DFT results

Q: What does r2SCAN meta-GGA give for GaAl3N4 in #8?
A: The root mean square displacement (RMSD) of Ga along the crystallographic a axis at 298 K is 0.056 angstrom, the rms vibrational amplitude of Ga in the b direction at 298 K is 0.055 angstrom, the rms thermal displacement of Ga atoms parallel to c at 298 K is 0.055 angstrom, the root mean square displacement (RMSD) of Al along the crystallographic a axis at 298 K is 0.057 angstrom, the rms vibrational amplitude of Al in the b direction at 298 K is 0.055 angstrom and the rms thermal displacement of Al atoms parallel to c at 298 K is 0.055 angstrom.

Q: What does r2SCAN meta-GGA give for Ti11Se4 in #12?
A: The root mean square displacement (RMSD) of Ti along the crystallographic a axis at 298 K is 0.073 angstrom, the rms vibrational amplitude of Ti in the b direction at 298 K is 0.074 angstrom, the rms thermal displacement of Ti atoms parallel to c at 298 K is 0.073 angstrom, the root mean square displacement (RMSD) of Se along the crystallographic a axis at 298 K is 0.067 angstrom, the rms vibrational amplitude of Se in the b direction at 298 K is 0.064 angstrom and the rms thermal displacement of Se atoms parallel to c at 298 K is 0.066 angstrom.

Task: estimate the r2SCAN meta-GGA result for wurtzite GeSi in #186.
Answer: rms thermal displacement of Ge atoms parallel to c at 298 K 0.076 angstrom, root-mean-square displacement of germanium perpendicular to the c axis at 298 K 0.079 angstrom, rms thermal displacement of Si atoms parallel to c at 298 K 0.077 angstrom and root-mean-square displacement of silicon perpendicular to the c axis at 298 K 0.080 angstrom

Task: estimate the r²SCAN+rVV10 result for AlSe in P63/mmc.
Answer: rms thermal displacement of Al atoms parallel to c at 298 K 0.119 angstrom, root-mean-square displacement of aluminum perpendicular to the c axis at 298 K 0.115 angstrom, rms thermal displacement of Se atoms parallel to c at 298 K 0.135 angstrom and root-mean-square displacement of selenium perpendicular to the c axis at 298 K 0.103 angstrom

Q: What does r2SCAN meta-GGA give for Ba2Pd(PO4)2 in #12?
A: The root mean square displacement (RMSD) of P along the crystallographic a axis at 298 K is 0.078 angstrom, the rms vibrational amplitude of P in the b direction at 298 K is 0.082 angstrom, the rms thermal displacement of P atoms parallel to c at 298 K is 0.086 angstrom, the root mean square displacement (RMSD) of O along the crystallographic a axis at 298 K is 0.097 angstrom, the rms vibrational amplitude of O in the b direction at 298 K is 0.109 angstrom and the rms thermal displacement of O atoms parallel to c at 298 K is 0.111 angstrom.

Task: estimate the r2SCAN meta-GGA result for HfZrRh2Sb2 in R3m.
Answer: rms thermal displacement of Hf atoms parallel to c at 298 K 0.061 angstrom, root-mean-square displacement of hafnium perpendicular to the c axis at 298 K 0.061 angstrom, rms thermal displacement of Zr atoms parallel to c at 298 K 0.061 angstrom, root-mean-square displacement of zirconium perpendicular to the c axis at 298 K 0.061 angstrom, rms thermal displacement of Rh atoms parallel to c at 298 K 0.063 angstrom and root-mean-square displacement of rhodium perpendicular to the c axis at 298 K 0.063 angstrom

Q: What does r2SCAN meta-GGA give for Ca2Pt3Al9 in #63?
A: The root mean square displacement (RMSD) of Ca along the crystallographic a axis at 298 K is 0.081 angstrom, the rms vibrational amplitude of Ca in the b direction at 298 K is 0.077 angstrom, the rms thermal displacement of Ca atoms parallel to c at 298 K is 0.076 angstrom, the root mean square displacement (RMSD) of Pt along the crystallographic a axis at 298 K is 0.061 angstrom, the rms vibrational amplitude of Pt in the b direction at 298 K is 0.063 angstrom and the rms thermal displacement of Pt atoms parallel to c at 298 K is 0.065 angstrom.

Q: What does r2SCAN meta-GGA give for YMgAlS4 in #74?
A: The root mean square displacement (RMSD) of Y along the crystallographic a axis at 298 K is 0.097 angstrom, the rms vibrational amplitude of Y in the b direction at 298 K is 0.082 angstrom, the rms thermal displacement of Y atoms parallel to c at 298 K is 0.096 angstrom, the root mean square displacement (RMSD) of Mg along the crystallographic a axis at 298 K is 0.104 angstrom, the rms vibrational amplitude of Mg in the b direction at 298 K is 0.117 angstrom and the rms thermal displacement of Mg atoms parallel to c at 298 K is 0.107 angstrom.